First-principles data

At the transition-state theory on rev-vdW-DF2//r2SCAN+rVV10 level, dichlorobis(cyclopentadienyl)hafnium adsorbed on a full inhibitor layer of acetic acid (bound by AcOH + NH2* → C2H3O2* + NH3; 4.3 per nm²) on amorphous Si₃N₄ with 4.3×10¹⁴ cm⁻² NH₂ and 4.3×10¹⁴ cm⁻² NH (1.16 nm² of surface per supercell) (remark: not checked against measurements; one patch of a glass that a learned potential made; the slab has a lower form; with estimated vibrations) shows an E_a(molecular desorption, 250 °C) in the Arrhenius rate law of 0.67 eV, a common logarithm of k_des in s⁻¹ for the molecularly adsorbed species leaving intact at 150 °C of 9.6, a common logarithm of k_des in s⁻¹ for the molecularly adsorbed species leaving intact at 250 °C of 11.2 and a common logarithm of k_des in s⁻¹ for the molecularly adsorbed species leaving intact at 350 °C of 12.2. At the r2SCAN+rVV10 level, Ru on free-standing 1L h-BN with a V_B whose 3 under-coordinated rim atoms are replaced by O (where the adatom comes to rest) (remark: this method missed its lab check) shows an atom-to-midplane distance of the sheet of 1.83 Å. At the rev-vdW-DF2 level, the reaction Al(N(CH3)2)3* + ScCp2Cl* → Al(N(CH3)2)3Cl* + ScCp2* on Al/Sc-terminated Al3Sc(111) (remark: this method puts whole depositions too far uphill) shows a reaction energy for separately adsorbed reactants and products of -0.01 eV. At the rev-vdW-DF2 level, RhAl(110) slab with Al/Rh termination and a NO adsorbate layer (slab area 1.01 × 10⁻¹⁴ cm² per cell) shows a work function Φ at 7.9 nm⁻² of 5.50 eV, a mean net charge per adsorbate from Bader analysis, coverage 7.9 per nm² of -0.88 e, a work function Φ at 11.9 nm⁻² of 5.83 eV, a mean net charge per adsorbate from Bader analysis, coverage 11.9 per nm² of -0.50 e, a work function Φ at 13.8 nm⁻² of 6.39 eV and a mean net charge per adsorbate from Bader analysis, coverage 13.8 per nm² of -0.54 e.